crystal & symmetry & system & theory & remark & result & measured \\
\hline
O8P2RuSr & C2/m, monoclinic & N replacing O (N_{O}) (site 1 of 3), 12.5% N & r²SCAN & - & cell spin magnetic moment 1 μB; largest single-site spin moment (m_max) 0.494 μB & - \\
zinc diarsenide & P21/c, monoclinic & Ag replacing Zn (Ag_{Zn}) (site 1 of 2), 1 in 16 & HSE & - & calculated largest Eg near the Fermi energy 0.572 eV; calculated HOMO-LUMO gap 0.000 eV & undoped ZnAs2 (P21/c): band gap = 0.9 eV (298 K) \\
Hf3O8Si & P-43m, cubic & neutral vacant O site (Va_{O}) (4-fold site), 48-atom cell, from the pure elements & optB88-vdW & doubtful: it includes the strain energy of another functional's geometry & E_form 6.27 eV & - \\
Al2As3Ga6N5 & P1, triclinic & neutral vacant Al site (Va_{Al}) (next to 2 N), 32-atom cell, from the pure elements & SOGGA & doubtful: it includes the strain energy of another functional's geometry & E_form 1.93 eV & - \\
As2Ga3P & C2/m, monoclinic & - & HSE & - & near-Fermi-level density of states (DOS, window half-width ≈ 0.4 eV) 0.402 states/eV per atom & - \\
Fe3NiV2Zn6 & I4mm, tetragonal & - & r²SCAN & doubtful & calculated VBM–CBM gap 0.00 eV & - \\
Co5Se8 & I-4m2 & neutral Se vacancy (3-fold site), 26-atom cell & GGA-PBEsol & - & near-Fermi-level density of states (DOS, window half-width ≈ 0.4 eV) 0.659 states/eV per atom & - \\
(100)-oriented Ag2F5H2 surface & Immm, orthorhombic & 5.3 Å film & LDA & - & near-Fermi-level density of states (DOS, window half-width ≈ 0.2 eV) 0.517 states/eV per atom & - \\
Ge5Te6 & C2/m, monoclinic & Sb replacing Ge (Sb_{Ge}) (site 1 of 3), 1 in 15 & r²SCAN & - & a-axis length 7.195 Å; lattice constant b 12.68 Å; c-axis lattice parameter 7.177 Å; mean distance between the dopant and its 6 nearest neighbours 3.037 Å; volume change per atom 1.937 % & - \\
NiO2Rb3 & P42/mnm, tetragonal & Co replacing Ni (Co_{Ni}), 1 in 4 & GGA-PBEsol & - & substitution energy E_sub -0.15 eV & - \\
Ge3SSeTe & Cm, monoclinic & - & GGA-PBEsol & doubtful: the gap is so narrow that the bands may be inverted & directional harmonic mean hole mass ⟨1/mh*⟩⁻¹ 0.069 m₀ & - \\
(100)-oriented Ag8In surface & I4/mmm, tetragonal & 8.7 Å film & HSEsol & - & near-Fermi-level density of states (DOS, window half-width ≈ 0.2 eV) 0.272 states/eV per atom & - \\
Fe6GaGe & P-6m2, hexagonal & neutral vacant Fe site (Va_{Fe}) (site 2 of 2), 24-atom cell & GGA-PBEsol & - & mean outward displacement of first-shell atoms from the defect site -0.024 Å; largest host-atom relaxation distance 0.059 Å & - \\
YNiGa & Pnma & (010) surface, 4.2 Å film & r²SCAN & - & mean nearest-neighbor separation 2.455 Å; separation of the film's two opposite outermost atomic planes 2.360 Å; shortest interatomic distance 2.325 Å & - \\
AgFe2Pd6 & - & (001) thin film, about 8 Å thick (on the ordered crystal's own axes), with Mn for the outermost Fe & HSE12s & - & vacuum work function 3.86 eV & - \\
NbPt7 & C2/m & neutral H interstitial, 32-atom cell, Pt-rich & r2SCAN+SOC & doubtful: it includes the strain energy of another functional's geometry & E_form 0.63 eV & - \\
InSbSn2Te5 & P21, monoclinic & - & HSE & - & calculated largest Eg near the Fermi energy 1.065 eV; calculated HOMO-LUMO gap 1.065 eV & - \\
Cr2GeMnSe6 & R3, rhombohedral & - & r2SCAN+rVV10 & - & near-Fermi-level density of states (DOS, window half-width ≈ 0.4 eV) 0.344 states/eV per atom; spin polarization ratio near the Fermi energy 39.31 %; largest single-site spin moment (m_max) 4.019 μB & - \\
tiemannite (mercury selenide) & - & B replacing Hg (B_{Hg}), 12.5% B & r²SCAN & - & mean distance between the dopant and its 4 nearest neighbours 2.090 Å; volume change per atom -6.731 % & - \\
Ir3Si2 & P-3m1 & - & r2SCAN+SOC & - & calculated VBM–CBM gap 0.00 eV & - \\
(11-20)-oriented AsIn5P4 surface & R-3m, rhombohedral & 3.9 Å film & r²SCAN & - & calculated VBM–CBM gap 0.00 eV & - \\
Na2ZrCl6 & R-3 & sheet, 3 layers & r2SCAN+D3(BJ) & - & IP 8.42 eV & - \\
La3Sb5Zr & P63/mcm, hexagonal & neutral vacant Sb site (Va_{Sb}) (8-fold site), 36-atom cell, from the pure elements & PET-OMAD-S (machine-learned potential) & - & E_form 1.04 eV & - \\
S2Se2SnTa & P-3m1, trigonal & - & TM & - & near-Fermi-level density of states (DOS, window half-width ≈ 0.4 eV) 0.297 states/eV per atom & - \\
GeN2Sr & I-42d, tetragonal & neutral vacant Sr site (Va_{Sr}), 32-atom cell & r²SCAN & - & cell spin magnetic moment 2 μB; largest single-site spin moment (m_max) 0.120 μB & - \\
cinnabar (mercury sulfide) & - & Mo replacing Hg (Mo_{Hg}), 1 in 12 & r2SCAN+rVV10 & - & c-axis lattice parameter 9.607 Å; mean distance between the dopant and its 2 nearest neighbours 2.468 Å; volume change per atom -3.690 % & - \\
CaAl2O4 & P21/m & Ge substituting for O (site 2 of 4), 1 in 32 & DD-r2SCANH & - & calculated largest Eg near the Fermi energy 3.976 eV; calculated HOMO-LUMO gap 3.976 eV & - \\
(010)-oriented BaF8Mo2 surface & Immm, orthorhombic & 12.5 Å film & GGA-PBEsol & not the ground state & net magnetic moment μ 0.55 μB/atom & - \\
antifluorite potassium oxide & Fm-3m, cubic & - & AFQMC & - & atomization energy per atom 2.662 eV/atom & cohesive energy = 2.72 eV per atom (heats of formation) \\
Cd5Se4Te & I-4 & neutral Se vacancy, 30-atom cell, from the pure elements & GGA-PBEsol & - & E_form 2.69 eV & - \\
Al2HfPd4Ti & P-6m2, hexagonal & - & r²SCAN & - & ΔEf -0.78 eV/atom & - \\
Br3CsCuFr3 & Amm2, orthorhombic & - & HSE & - & electron effective mass m* 0.55 m₀ & - \\